- sodium barium ruthenium oxide (NaBa3Ru2O9) (P-3m1, No. 164), Sr_Ba center (site 1 of 2), site fraction 1/6: r²SCAN energy of substitution 0.15 eV
- Ti-Rh-Cu-Al compound TiRhCuAl (F-43m, No. 216), Si_Al center, site fraction 1/8: rev-vdW-DF2 (remark: doubtful: it includes the strain energy of another functional's geometry) energy of substitution 0.26 eV